When a neutral N vacancy defect (Vac_N) in In2Sc6N in #225 (36-atom cell) is calculated with PBEsol, the average DOS within approximately ±0.4 eV of the Fermi level is 0.958 states/eV per atom.
We ran optB86b-vdW on Zn3Ta (0001) in #194 (20.0 Å film) and found that its vacuum work function is 4.42 eV.
When AlCuPt (11-20) in #164 (4.2 Å film) is calculated with EAM (force field), the γ_surf is 1.62 J m-2.
When ZnCd2SeTe2 (100) in #36 (19.8 Å film) is calculated with HSE06, the ionization potential is 5.89 eV.
When In replacing Ge (In_Ge) in Heusler Co2FeGe (1 in 8) is calculated with vdW-DF-cx, the average DOS within approximately ±0.4 eV of the Fermi level is 1.109 states/eV per atom, the spin polarisation near the Fermi level is -65.18 %, the total spin magnetic moment of the cell is 43.82 μB and the largest single-site spin moment (m_max) is 2.814 μB.
When ZnCr4V5 in #123 is calculated with PBEsol, the average DOS within approximately ±0.2 eV of the Fermi level is 0.872 states/eV per atom, the Hill-averaged shear modulus GH is 33.48 GPa, the isotropic Young's modulus in the Voigt–Reuss–Hill (VRH) scheme is 95.49 GPa, the C11 is 348.6 GPa, the C12 is 166.4 GPa and the C13 is 148.0 GPa.
We ran r2SCAN on ordered Ta0.5Nb0.5Co (010) in #11 (5.9 Å film) and found that its average nearest-neighbor distance ⟨dNN⟩ is 2.449 angstrom, its slab thickness d between the centres of the outermost atoms is 4.055 angstrom and its closest atom–atom distance is 2.430 angstrom.
When AlPtLaSi2 (100) in #107 (13.0 Å film) is calculated with HSE06, the average DOS within approximately ±0.2 eV of the Fermi level is 0.231 states/eV per atom.
When a neutral Al-on-Ga antisite (next to 1 As and 3 P) in Ga3Al4P6As in R3m (42-atom cell) is calculated with HSEsol, the calculated maximum gap around the Fermi energy is 1.731 eV and the calculated E_gap (HOMO-LUMO) is 1.731 eV.
We ran PBEsol on AlIn2As2Sb (100) in #119 (4.3 Å film) and found that its EA is 3.80 eV.
We ran HLE16 on the (100) surface of FrGaSSe in P-1 (11.1 Å film) and found that its ionization potential is 6.17 eV.
When melilite-type CuBa2Ge2O7 (100) (8.5 Å film) is calculated with PBEsol+U, the ionization potential is 3.84 eV.
We ran r2SCAN on a neutral In-on-Ir antisite (In_Ir) in In9Ir2Sr in #191 (36-atom cell) and found that its average DOS within approximately ±0.4 eV of the Fermi level is 0.322 states/eV per atom.
We ran r2SCAN on a neutral Mo vacancy in Ti2MoAl5 in P4/mmm (32-atom cell, from the pure elements) and found that its formation energy E_f is 0.83 eV.
We ran r2SCAN on the (001) surface of NiCu6 in C2/m (7.5 Å film) and found that its vacuum work function is 4.54 eV.
We ran PET-OMat-S (machine-learned potential) on In substituting for Cu (4-fold site) in Cu4O3 in I41/amd (1 in 16) and found that its substitution energy is -0.94 eV.